a shorted capacitor of tetragonal (P4mm) PbTiO3 (001) between RuO2-ended SrRuO3(001) electrodes (17 cation planes thick, ending in PbO, cubic perovskite SrRuO3 strained to fit the film, abrupt single-domain model, with Sr in place of all the outermost cations at its top interface, polarized away from the top interface) was studied in HSE06 band edges on the r2SCAN+rVV10 line-up (remark: this method missed its lab check; sensitive to spin; a band edge is near the Fermi level in r2SCAN+rVV10, so carriers may spill into the film), where its electron barrier (interface that the polarization points away from) equals 2.15 eV, its electron barrier (interface that the polarization points toward) equals 0.67 eV, its hole barrier (interface that the polarization points away from) equals 0.70 eV and its hole barrier (interface that the polarization points toward) equals 2.18 eV. the TiN/o-Hf₀.₅Zr₀.₅O₂/TiN stack in short circuit ((001)-oriented Pca2_1 film, Ti-terminated (111) electrodes) (8 cation planes thick, ordered alloy, rock-salt TiN strained to fit the film, abrupt single-domain model, polarization counted from cubic fluorite, with 1/2 O removed for each outermost cation at its top interface, polarized toward the top interface) was studied in TASK on r2SCAN+rVV10 geometries (remark: the same calculation in HSE06 missed its lab check; the film became distorted at an interface), where its electron barrier (interface that the polarization points away from) equals 1.07 eV, its electron barrier (interface that the polarization points toward) equals 0.81 eV, its hole barrier (interface that the polarization points away from) equals 4.25 eV and its hole barrier (interface that the polarization points toward) equals 4.51 eV. Within r2SCAN+rVV10, a hexagonal wurtzite Al₀.₇₅Sc₀.₂₅N(0001) slab between the Ta-terminated (111) surfaces of two TaN electrodes shorted together (8 cation layers thick, ordered alloy with minority cations in zigzag chains, rock-salt TaN strained to match the film, abrupt interfaces, single domain) (remark: the same calculation in HSE06 missed its lab check; an electrode reconstructed) is found to have an electron barrier (interface that the polarization points away from) of 1.45 eV, an electron barrier (interface that the polarization points toward) of 1.70 eV, a hole barrier (interface that the polarization points away from) of 2.66 eV and a hole barrier (interface that the polarization points toward) of 2.42 eV. Within HSE06 band edges on the r2SCAN+rVV10 line-up, FE BaTiO₃ (tetragonal, P4mm, (001) orientation) between the Rh-terminated faces of two RhAl(001) electrodes shorted together (17 cation-containing layers, BaO facing the electrodes, RhAl of CsCl type strained into registry with the film, atomically abrupt, monodomain) (remark: this method missed its lab check; the electrode is strained by up to 5.7%) is found to have an electron barrier (interface that the polarization points away from) of 0.82 eV, an electron barrier (interface that the polarization points toward) of 0.86 eV, a hole barrier (interface that the polarization points away from) of 2.52 eV and a hole barrier (interface that the polarization points toward) of 2.47 eV. Within TASK on r2SCAN+rVV10 geometries, a short-circuited Hf(0001)/wurtzite AlN(0001)/Hf(0001) capacitor (8 cation planes thick, hcp Hf strained to fit the film, single domain) (remark: the same calculation in HSE06 missed its lab check; an interface reacted) is found to have an electron barrier (interface that the polarization points away from) of 3.13 eV, an electron barrier (interface that the polarization points toward) of 3.57 eV, a hole barrier (interface that the polarization points away from) of 2.89 eV and a hole barrier (interface that the polarization points toward) of 2.45 eV. a slab of hexagonal wurtzite AlN(0001) in contact on both sides with the B-terminated surface of short-circuited ZrB₂(0001) electrodes (thickness = 8 cation planes, misfit strain applied to the AlB₂-type ZrB₂ electrodes, abrupt interfaces and a single domain assumed) was studied in PBEsol with a finer k-mesh on r2SCAN+rVV10 geometries (remark: the same calculation in HSE06 missed its lab check), where its electron barrier (interface that the polarization points away from) equals 1.71 eV, its electron barrier (interface that the polarization points toward) equals 3.10 eV, its hole barrier (interface that the polarization points away from) equals 2.55 eV and its hole barrier (interface that the polarization points toward) equals 1.17 eV. the short-circuited Al/o-ZrO₂/Al heterostructure (polar Pca2_1 phase, all layers (111)-oriented) (MFM stack with abrupt interfaces, single-domain FE of 6 cation layers, FCC aluminum strained to the FE lattice, P counted from nonpolar cubic fluorite) was studied in PBEsol with a finer k-mesh on r2SCAN+rVV10 geometries (remark: the same calculation in HSE06 missed its lab check), where its electron barrier (interface that the polarization points away from) equals 0.70 eV, its electron barrier (interface that the polarization points toward) equals 0.81 eV, its hole barrier (interface that the polarization points away from) equals 3.14 eV and its hole barrier (interface that the polarization points toward) equals 3.03 eV. Within TASK on r2SCAN+rVV10 geometries, a hexagonal wurtzite AlN(0001) slab between the O-terminated (100) surfaces of two RuO₂ electrodes shorted together (rutile RuO₂ strained onto a monodomain film 8 cation planes thick) (remark: the same calculation in HSE06 missed its lab check; an electrode reconstructed; an interface reacted) is found to have an electron barrier (interface that the polarization points away from) of 4.72 eV, an electron barrier (interface that the polarization points toward) of 3.07 eV, a hole barrier (interface that the polarization points away from) of 1.25 eV and a hole barrier (interface that the polarization points toward) of 2.90 eV. the TiC/o-Hf₀.₅Zr₀.₅O₂/TiC stack in short circuit ((001)-oriented Pca2_1 film, C-terminated (111) electrodes) (8 cation planes thick, ordered alloy, rock-salt TiC strained to fit the film, single domain, polarization counted from cubic fluorite) was studied in HSE06 band edges on the r2SCAN+rVV10 line-up (remark: this method missed its lab check; an electrode reconstructed; an interface reacted), where its electron barrier (interface that the polarization points away from) equals 2.41 eV, its electron barrier (interface that the polarization points toward) equals 2.62 eV, its hole barrier (interface that the polarization points away from) equals 3.41 eV and its hole barrier (interface that the polarization points toward) equals 3.19 eV. Within HSE06 band edges on the r2SCAN+rVV10 line-up, a (001)-oriented SrRuO₃/P4mm-BaTiO₃/SrRuO₃ heterostructure with SrO-terminated electrodes under short-circuit boundary conditions (17 cation planes thick, ending in TiO2, cubic perovskite SrRuO3 strained to fit the film, abrupt single-domain model, with Hf in place of all the outermost cations at its top interface, polarized away from the top interface) (remark: this method missed its lab check) is found to have an electron barrier (interface that the polarization points away from) of 1.41 eV, an electron barrier (interface that the polarization points toward) of 0.73 eV, a hole barrier (interface that the polarization points away from) of 1.91 eV and a hole barrier (interface that the polarization points toward) of 2.59 eV. Within PBEsol with a finer k-mesh on r2SCAN+rVV10 geometries, the TaC/o-ZrO₂/TaC stack in short circuit ((001)-oriented Pca2_1 film, C-terminated (111) electrodes) (thickness: 8 cation planes, electrodes: TaC (B1) strained to the film, model: abrupt single-domain, P reference: cubic fluorite) (remark: the same calculation in HSE06 missed its lab check; an electrode reconstructed) is found to have an electron barrier (interface that the polarization points away from) of 1.72 eV, an electron barrier (interface that the polarization points toward) of 1.75 eV, a hole barrier (interface that the polarization points away from) of 2.17 eV and a hole barrier (interface that the polarization points toward) of 2.14 eV. Within PBEsol with a finer k-mesh on r2SCAN+rVV10 geometries, a shorted metal-ferroelectric-metal structure of Pca2_1 Hf₀.₅Zr₀.₅O₂(001) with Mo(110) as top and bottom electrodes (8 cation planes thick, ordered alloy, bcc Mo strained to fit the film, single domain, polarization counted from cubic fluorite, with Si in place of all the outermost cations at its top interface, polarized toward the top interface) (remark: the same calculation in HSE06 missed its lab check; an interface reacted) is found to have an electron barrier (interface that the polarization points away from) of 1.29 eV, an electron barrier (interface that the polarization points toward) of 0.72 eV, a hole barrier (interface that the polarization points away from) of 2.73 eV and a hole barrier (interface that the polarization points toward) of 3.31 eV. Within r2SCAN+rVV10, a shorted capacitor of wurtzite GaN (0001) between Hf(0001) electrodes (8 cation planes thick, hcp Hf strained to fit the film, single domain) (remark: the same calculation in HSE06 missed its lab check; an interface reacted; in GaN, electron barriers came out too high and hole barriers too low) is found to have an electron barrier (interface that the polarization points away from) of 0.48 eV, an electron barrier (interface that the polarization points toward) of 1.74 eV, a hole barrier (interface that the polarization points away from) of 1.82 eV and a hole barrier (interface that the polarization points toward) of 0.55 eV. a shorted metal-ferroelectric-metal structure of Pca2_1 Hf₀.₅Zr₀.₅O₂(001) with W(110) as top and bottom electrodes (8 cation planes thick, ordered alloy, bcc W strained to fit the film, abrupt single-domain model, polarization counted from cubic fluorite, with 1/2 O added and 1/2 H added for each outermost cation at its top interface, polarized away from the top interface) was studied in HSE06 band edges on the r2SCAN+rVV10 line-up (remark: this method missed its lab check), where its electron barrier (interface that the polarization points away from) equals 2.11 eV, its electron barrier (interface that the polarization points toward) equals 2.31 eV, its hole barrier (interface that the polarization points away from) equals 3.66 eV and its hole barrier (interface that the polarization points toward) equals 3.45 eV. a short-circuited Pt(001)/BaTiO₃(001)/Pt(001) capacitor with a tetragonal P4mm film (13 cation planes thick, ending in BaO, fcc Pt strained to fit the film, abrupt single-domain model) was studied in HSE06 band edges on the r2SCAN+rVV10 line-up (remark: this method missed its lab check), where its electron barrier (interface that the polarization points away from) equals 0.98 eV, its electron barrier (interface that the polarization points toward) equals 1.41 eV, its hole barrier (interface that the polarization points away from) equals 2.36 eV and its hole barrier (interface that the polarization points toward) equals 1.93 eV. Within TASK on r2SCAN+rVV10 geometries, a shorted capacitor of wurtzite Al0.67Sc0.33N (0001) between Rh(111) electrodes (8 cation planes thick, ordered alloy with zigzag chains of the rarer cation, fcc Rh strained to fit the film, abrupt single-domain model) (remark: the same calculation in HSE06 missed its lab check) is found to have an electron barrier (interface that the polarization points away from) of 2.21 eV, an electron barrier (interface that the polarization points toward) of 2.28 eV, a hole barrier (interface that the polarization points away from) of 1.73 eV and a hole barrier (interface that the polarization points toward) of 1.66 eV.